DFT results

## Hf6NO (R-3), neutral Hf vacancy, 32-atom cell
GGA-PBEsol results
near-Fermi-level density of states (DOS, window half-width ≈ 0.4 eV): 0.645 states/eV per atom

## Ni3Ag3Au2In16 (I222)
r2SCAN+rVV10 results
near-Fermi-level density of states (DOS, window half-width ≈ 0.4 eV): 0.402 states/eV per atom

## GeSi4C2 (Cm), neutral Si vacancy (site 1 of 8), 42-atom cell
DFT-LDA results
near-Fermi-level density of states (DOS, window half-width ≈ 0.4 eV): 0.167 states/eV per atom

## Ta4WTe10 (Cm), neutral Te vacancy (site 2 of 10), 45-atom cell
mBEEF results
near-Fermi-level density of states (DOS, window half-width ≈ 0.4 eV): 0.522 states/eV per atom

## La4BiSbAsTe (P-1)
GAM results
near-Fermi-level density of states (DOS, window half-width ≈ 0.4 eV): 1.041 states/eV per atom

## Mg5Au6Ga (C2/m), neutral Mg vacancy (next to 8 Au and 6 Mg), 24-atom cell
MGGAC results
remark: doubtful
near-Fermi-level density of states (DOS, window half-width ≈ 0.4 eV): 0.302 states/eV per atom

## LaNiAl (P21/c), Cd substituting for Al, 1 in 8
HSE results
near-Fermi-level density of states (DOS, window half-width ≈ 0.4 eV): 0.441 states/eV per atom

## Nb2In (I4/mmm), Ta dopant on a Nb site, 1 in 18
HSE12s results
near-Fermi-level density of states (DOS, window half-width ≈ 0.4 eV): 0.606 states/eV per atom

## Cu2Al3 (P-3m1)
AM05 results
near-Fermi-level density of states (DOS, window half-width ≈ 0.4 eV): 0.258 states/eV per atom

## Au2In2BiSb (P-4m2), Sn dopant on an In site (site 1 of 2), 25% Sn
r2SCAN+rVV10 results
near-Fermi-level density of states (DOS, window half-width ≈ 0.4 eV): 0.402 states/eV per atom

## Heusler TaCo2Al, Na dopant on a Ta site, 1 in 8
MS-PBEl results
near-Fermi-level density of states (DOS, window half-width ≈ 0.4 eV): 0.316 states/eV per atom
spin polarization near the Fermi level: 80.98 %
M_tot per cell: 12 μ_B
maximum spin magnetic moment on a single atom: 0.995 μ_B

## TiMo2RuN4 (P-3m1)
HISS results
near-Fermi-level density of states (DOS, window half-width ≈ 0.4 eV): 0.371 states/eV per atom

## RuNiCu4Al6 (P4mm)
r²SCAN results
near-Fermi-level density of states (DOS, window half-width ≈ 0.4 eV): 0.235 states/eV per atom

## ScAu4Zn3 (P4/mmm)
GGA-PBEsol results
near-Fermi-level density of states (DOS, window half-width ≈ 0.4 eV): 0.357 states/eV per atom

## Al3B4N6As (R3m), P dopant on a N site (site 1 of 6), 16.7% P
SCAN results
near-Fermi-level density of states (DOS, window half-width ≈ 0.4 eV): 0.037 states/eV per atom

## Au12Ge (Im-3), Cu dopant on an Au site, 8.33% Cu
PBEsol+D3 results
near-Fermi-level density of states (DOS, window half-width ≈ 0.4 eV): 0.335 states/eV per atom

## LuRh2 Laves phase, neutral N interstitial, 24-atom cell
optB88-vdW results
near-Fermi-level density of states (DOS, window half-width ≈ 0.4 eV): 0.731 states/eV per atom

## Mn3FeSi4 (R3), Ru dopant on a Fe site, 1 in 4
DFT-LDA results
near-Fermi-level density of states (DOS, window half-width ≈ 0.4 eV): 0.930 states/eV per atom
spin polarization near the Fermi level: -9.55 %
M_tot per cell: 6.861 μ_B
maximum spin magnetic moment on a single atom: 0.600 μ_B

## HfRh3Ge2 (P63/mmc)
r2SCAN+SOC results
near-Fermi-level density of states (DOS, window half-width ≈ 0.4 eV): 0.301 states/eV per atom

## Hf2NiAl3 (P63/mmc), neutral Ni vacancy, 36-atom cell
AM05 results
near-Fermi-level density of states (DOS, window half-width ≈ 0.4 eV): 0.846 states/eV per atom

## NbAuIn (P63/mmc)
GGA-PBEsol results
near-Fermi-level density of states (DOS, window half-width ≈ 0.4 eV): 0.898 states/eV per atom

## In4Al4S7I (Cm), far pair
r²SCAN results
near-Fermi-level density of states (DOS, window half-width ≈ 0.4 eV): 0.052 states/eV per atom

## CrPd14Te (P4/mmm), neutral Cr on the Pd site (site 2 of 5), 32-atom cell
r²SCAN results
near-Fermi-level density of states (DOS, window half-width ≈ 0.4 eV): 1.159 states/eV per atom
spin polarization near the Fermi level: 11.24 %
M_tot per cell: 1.614 μ_B
maximum spin magnetic moment on a single atom: 3.505 μ_B

## Ta5CN4 (P-6m2), W dopant on a Ta site (site 3 of 3), 5% W
N12 results
near-Fermi-level density of states (DOS, window half-width ≈ 0.4 eV): 0.229 states/eV per atom